Ga2SbP (I-42d) was studied in HSE06+D3, where its computed energy band gap equals 1.59 eV.
Within HSE06 with spin-orbit coupling, SnZnTl₂S₄ (I-42m) is found to have a computed energy band gap of 1.05 eV.
Within r²SCAN+D4, TaZr₃Se₈ (R-3m) is found to have a computed energy band gap of 0.00 eV.
Ruddlesden–Popper Sn₂Ba₃O₇ was studied in DD-RSH-CAM with spin-orbit coupling, where its computed energy band gap equals 4.84 eV.